Simulation summary

Sr₂CuAu₄Al₃ [P-4m2, no. 115] by r²SCAN → Sr-4d N(EF) per eV per Sr atom 0.55, Cu-3d N(EF) per eV per Cu atom 0.10, Au-5d N(EF) per eV per Au atom 0.096, Al-3p N(EF) per eV per Al atom 0.73
ordered Hf₀.₅Zr₀.₅Cu₃ [R-3, no. 148] by r²SCAN → Hf-5d N(EF) per eV per Hf atom 1.34, Zr-4d N(EF) per eV per Zr atom 1.55, Cu-3d N(EF) per eV per Cu atom 0.16